Simulation summary

compound; symmetry; method; result
Y6Zn23; Fm-3m; r²SCAN; "ε2^inter(0.5 eV) 51; ε2^inter(0.75 eV) 45; ε2^inter(1 eV) 44; ε2^inter(1.25 eV) 43; ε2^inter(1.5 eV) 38; ε2^inter(2 eV) 24"
tetragonal Al2NbSc; #123; r²SCAN; "intensity reflection coefficient at 450 nm 47 %; intensity reflection coefficient at 550 nm 48 %; intensity reflection coefficient at 633 nm 52 %; intensity reflection coefficient at 650 nm 52 %"
hexagonal Al3BC; #194; r²SCAN; "C11 347 GPa; C12 62.2 GPa; C13 62.0 GPa; C33 312 GPa; C44 146 GPa"
triclinic Ge7Si9; #1; r²SCAN; "E_hull 8 meV atom⁻¹; crystal binding energy relative to isolated atoms 4.31 eV/atom; mass density 3.73 g/cm^3"
spinel CuFeRh4S8; -; r²SCAN; "B/G 2.34; P-wave velocity VP 5.73 km/s; shear-wave speed cs 2.99 km/s; vm 3.35 km/s; Debye temperature 387 K; κ_min 0.98 W m-1 K-1"
monoclinic AuCl4Rh; #15; r2SCAN+rVV10; "E_hull 70 meV atom⁻¹; crystal binding energy relative to isolated atoms 3.14 eV/atom; mass density 4.56 g/cm^3; formation enthalpy with spin-orbit coupling -0.651 eV/atom"
Mg3IrBi; Pmma; r²SCAN; "average Bader charge of Mg 1.51 e; average Bader charge of Ir -3.13 e; average Bader charge of Bi -1.40 e"
D019 GaMn3; #194; r²SCAN; "ε2^inter(3 eV) 15; ε2^inter(5 eV) 9.0"
Ba2FeOsO6; R-3m; r2SCAN+U; "effective density of states in the valence band at 300 K 3.2e+20 per cm³; energy offset ΔE to the next same-spin valence band 0.00 eV; separation of the valence-band edges of the two spin channels 1.15 eV"
Ca2PdPt2; Immm; r²SCAN; "unscreened Drude ħω_p 3.69 eV; lowest of the three principal unscreened plasma energies 2.82 eV; position of the lowest plasmon resonance 9.24 eV; quasi-static Q_LSPR (−ε1/ε2) at 633 nm 0.10; solar energy absorption of an opaque layer 48 %; light transmittance τv of a 10 nm layer 42 %"
ullmannite-type IrSbSe; P213; r²SCAN; "closest Ir–Se contact distance 2.57 Å; closest Ir–Sb contact distance 2.61 Å"
trigonal Cs3F9MgPb2; #164; r²SCAN; "number of 2p electrons per fluorine atom in filled states 5.7; VBM-referenced center of mass of the occupied F 2p partial DOS -2.69 eV"
orthorhombic In6Mg6Sr; #71; r²SCAN; "C11 67.5 GPa; C12 21.8 GPa; C13 29.8 GPa; C22 104 GPa; C23 21.9 GPa; C33 66.8 GPa"
trigonal IO6RbTi; #149; r²SCAN; volume per atom 16 Å^3/atom
AlPSeS3; P1; r²SCAN; me* 0.83 m0
orthorhombic Ni3Pd2V; #65; r²SCAN; "average Bader charge of V 1.23 e; average Bader charge of Ni -0.09 e; average Bader charge of Pd -0.48 e"
GdPtSb; F-43m; r²SCAN; "C11 173 GPa; C12 70.3 GPa; C44 46.9 GPa"
monoclinic Al6Ca2Zn; #12; r²SCAN; "ωp 4.73 eV; RMS Fermi velocity 7.31 ×10⁵ m/s; figure of merit ρ0λ 17.0 ×10⁻¹⁶ Ω m²; ħω_p,min 4.06 eV; plasma frequency along the direction where it is highest 5.43 eV; resistivity–mean free path product along the best axis 13.6 ×10⁻¹⁶ Ω m²"
tetragonal Ru2Sn3; -; r²SCAN; "intensity reflection coefficient at 450 nm 47 %; intensity reflection coefficient at 550 nm 49 %; intensity reflection coefficient at 633 nm 49 %; intensity reflection coefficient at 650 nm 49 %"
hexagonal Al2P2Sr; #194; r²SCAN; "C11 138 GPa; C12 36.4 GPa; C13 33.7 GPa; C33 139 GPa; C44 46.0 GPa"
monoclinic BiMg4Sn; #15; r²SCAN; "small-sphere absorption in water over the 400–700 nm range 10 μm²/μm³; small-sphere absorption in water over the 700–1350 nm range 5.3 μm²/μm³"
tetragonal Ga3Ni12Pt; #123; r²SCAN; "number of 4p electrons per gallium atom in filled states 2.6; normalized first moment of the occupied Ga 4p projected density of states about EF -4.39 eV"
RbTlPbF6; P312; r²SCAN; "number of 4p electrons per rubidium atom in filled states 6.0; VBM-referenced center of mass of the occupied Rb 4p partial DOS -7.78 eV; number of 6s electrons per thallium atom in filled states 0.7; VBM-referenced center of mass of the occupied Tl 6s partial DOS -5.25 eV; number of 6p electrons per thallium atom in filled states 0.5; VBM-referenced center of mass of the occupied Tl 6p partial DOS -3.31 eV"
tetragonal Ru5Sc3Si2; #127; r²SCAN; "Sc 3d contribution to N(EF) in states per eV per Sc atom 0.44; Ru 4d contribution to N(EF) in states per eV per Ru atom 0.84; Si 3p contribution to N(EF) in states per eV per Si atom 0.25"